Computed values

amorphous ZrO2 between TiN(001) electrodes with 5.2 more O per nm², mean line of the regular Zr atoms 3 to 5.5 Å from the metal in the amorphous ZrO2 in a stack by PBEsol ΔSCF on r2SCAN geometries (remark: one small model of the interface; the oxide's binding energies are probably too high) => Zr 3d binding energy relative to gas-phase ZrF4 (solid referenced to the Fermi level, gas to the vacuum level) -9.11 eV